| Compound | System | Functional | Remark | Mean optical permittivity |
|---|---|---|---|---|
| monoclinic (P21/c) Hf0.5Zr0.5O2 with P on 12.5% of the cation sites and compensating vacancies on 3.12% of the cation sites | stress-free, one quasi-random Zr14Hf13P4O64 cell | HSE06 hybrid DFT | not checked against measurements | 4.15 |
| cation-codoped polar orthorhombic HfO2 containing Sc (6.25% of cation sites) and Nb (6.25% of cation sites) | fully relaxed, single Hf28Sc2Nb2O64 SQS | DFT (PBEsol) | not checked against measurements | 5.28 |
| vacancy-compensated Cr-doped HfO2 (monoclinic, P21/c) with 18.8% Cr on cation sites and 4.69% vacancies on O sites | fully relaxed, single Hf26Cr6O61 SQS | r2SCAN+rVV10 | not checked against measurements | 4.70 |
| polar orthorhombic (Pca21) HfO2 with Zn on 9.38% of the cation sites and compensating vacancies on 4.69% of the O sites | fully relaxed, single Hf29Zn3O61 SQS | DFT-LDA | not checked against measurements | 5.07 |
| t-phase ZrO2 (P42/nmc) with 6.25% Sr (cation-site basis) and 3.12% compensating O vacancies (O-site basis) | Zr30Sr2O62 SQS supercell, one configuration, matched to the polar phase's (111) plane at +2% biaxial strain, own lowest-energy orientation | r2SCAN meta-GGA | not checked against measurements; the tetragonal cell is distorted, and is tetragonal only on average | 4.86 |
| t-phase ZrO2 (P42/nmc) with 6.25% Al (cation-site basis) and 1.56% compensating O vacancies (O-site basis) | Zr30Al2O63 SQS supercell, one configuration, matched to the polar phase's (001) plane at -1% biaxial strain, own lowest-energy orientation | r2SCAN meta-GGA | not checked against measurements | 4.93 |
| Te-doped polar orthorhombic Hf0.5Zr0.5O2 (Pca2₁) with Te on 6.25% of cation sites | fully relaxed, single Hf15Zr15Te2O64 SQS | DFT (PBEsol) | not checked against measurements | 5.50 |
| P42/nmc-phase ZrO2 with 6.25% Al cation substitution, charge-compensated by vacancies on 1.56% of O sites, plus uncompensated vacancies on another 3.12% of O sites | fully relaxed, single Zr30Al2O61 SQS | r2SCAN+rVV10 | not checked against measurements | 5.41 |
| gadolinium and tantalum co-doped tetragonal-phase ZrO2 (P42/nmc), at 12.5% and 12.5% of cation sites, respectively | fully relaxed, single Zr24Gd4Ta4O64 SQS | r2SCAN+rVV10 | not checked against measurements | 5.04 |
| Gd,Ti-codoped t-ZrO2 (P42/nmc) with 12.5% Gd and 6.25% Ti on the cation sublattice and 3.12% of O sites vacant for charge compensation | fully relaxed, single Zr26Gd4Ti2O62 SQS | DFT-LDA | not checked against measurements; the cell is held, and may deform if free | 5.52 |
| tetragonal (P42/nmc) Hf0.5Zr0.5O2 with Sc on 6.25% of the cation sites and compensating vacancies on 1.56% of the O sites | clamped to the polar phase's (111) plane at -3% biaxial strain, in its own lowest orientation, one quasi-random Hf15Zr15Sc2O63 cell | r2SCAN meta-GGA | not checked against measurements; the tetragonal cell is distorted, and is tetragonal only on average | 4.71 |
| baddeleyite-type ZrO2 (P21/c) containing compensating V_O on 3.12% of the O sublattice and 12.5% La (cation basis) that fills in turn neighboring cation planes whose normal is the polar phase's b axis | σ = 0, Zr28La4O62 supercell | r2SCAN meta-GGA | not checked against measurements | 4.77 |
| tetragonal (P42/nmc) ZrO2 with Yb on 12.5% of the cation sites and compensating vacancies on 3.12% of the O sites | stress-free, one quasi-random Zr28Yb4O62 cell | DFT (PBEsol) | not checked against measurements | 5.41 |
| cation-codoped polar orthorhombic HfO2 containing Y (12.5% of cation sites) and Ta (12.5% of cation sites) | fully relaxed, single Hf24Y4Ta4O64 SQS | r2SCAN+rVV10 | not checked against measurements | 4.78 |
| P21/c monoclinic phase of ZrO2 with Ga dopants on 3.12% of cation sites and Ta co-dopants on 3.12% | fully relaxed, single Zr30GaTaO64 SQS | r2SCAN meta-GGA | not checked against measurements | 4.86 |
| P21/c monoclinic phase of ZrO2 with Al dopants on 9.38% of cation sites and V co-dopants on 9.38% | fully relaxed, single Zr26Al3V3O64 SQS | r2SCAN+rVV10 | not checked against measurements | 4.99 |
| monoclinic HfO2 of space group P21/c doped with Al (3.12% of cation sites) and Gd (3.12% of cation sites), compensated by vacancies on 1.56% of O sites | fully relaxed, single Hf30AlGdO63 SQS | DFT (PBEsol) | not checked against measurements | 4.88 |
| ZrO2 in the tetragonal P42/nmc phase with 6.25% silicon substitution on the cation sublattice | Zr30Si2O64 SQS supercell, one configuration, matched to the polar phase's (001) plane at +2% biaxial strain, own lowest-energy orientation | r2SCAN+rVV10 | not checked against measurements; the tetragonal cell is distorted, and is tetragonal only on average | 4.87 |
| ZrO2 in the tetragonal P42/nmc phase with 6.25% cerium substitution on the cation sublattice | Zr30Ce2O64 SQS supercell, one configuration, matched to the polar phase's (001) plane at -3% biaxial strain, own lowest-energy orientation | DFT-LDA | not checked against measurements | 5.75 |
| t-Hf0.5Zr0.5O2 (P42/nmc) | Hf16Zr16O64 SQS supercell, one configuration, matched to the polar phase's (011) plane at +1% biaxial strain, own lowest-energy orientation | r2SCAN meta-GGA | not checked against measurements | 4.85 |
| Pca21-phase HfO2 doped with 6.25% Y and 6.25% Sc (cation-site basis) and containing 3.12% compensating O vacancies (O-site basis) | fully relaxed, single Hf28Y2Sc2O62 SQS | r2SCAN meta-GGA | not checked against measurements | 4.60 |
| Pca21-phase Hf0.5Zr0.5O2 doped with 6.25% La and 6.25% Ga (cation-site basis) and containing 3.12% compensating O vacancies (O-site basis) | fully relaxed, single Hf14Zr14La2Ga2O62 SQS | HSE06 hybrid DFT | not checked against measurements | 4.47 |
| Sn-substituted ZrO2 (monoclinic, P21/c) with a Sn cation fraction of 25% | fully relaxed, single Zr24Sn8O64 SQS | HSE06 hybrid DFT | not checked against measurements | 4.40 |
| P21/c monoclinic phase of ZrO2 with Sc dopants on 12.5% of cation sites and Nb co-dopants on 12.5% | fully relaxed, single Zr24Sc4Nb4O64 SQS | r2SCAN meta-GGA | not checked against measurements | 5.00 |